Simulation summary

Si dangling bond backed by two C and one O near the interface of SiO2 on the (001) face of 3C-SiC, 0.8 Å into the 3C-SiC from interface 1, total charge +1, reaction: Si-H + H on an anion → bare Si + H2; r2SCAN + transition-state theory with a kT/h prefactor (remark: one path at one site in one model; a higher saddle may be missing; the same calculation in HSE06 missed its lab check); log10 of the zero-point-corrected forward rate per second (at 125 °C): 0.1; log10 of the zero-point-corrected forward rate per second (at 400 °C): 5.6; log10 of the zero-point-corrected reverse rate per second (at 125 °C): -1.9; log10 of the zero-point-corrected reverse rate per second (at 400 °C): 4.4
oxygen vacancy near the GeO2/Ge(001) interface, 1.9 Å into the amorphous GeO2 from interface 1, total charge +1, reaction: Ge-H-Ge → Ge-Ge + H on a nearby anion; HISS + transition-state theory with a kT/h prefactor (remark: one path at one site in one model; not checked against measurements); log10 of the zero-point-corrected forward rate per second (at 125 °C): -8.0; log10 of the zero-point-corrected forward rate per second (at 400 °C): 0.8